Simulation summary

Ho3AsSeS (C2/m) was studied in r²SCAN+rVV10, where its incompressibility equals 94 GPa.

the (213̄1) Y₄Ni₃ZrO₁₄ surface (R3̄m) (non-spin-polarized) was studied in r²SCAN+U (remark: may be polar), where its γ_surf equals 1.64 J/m².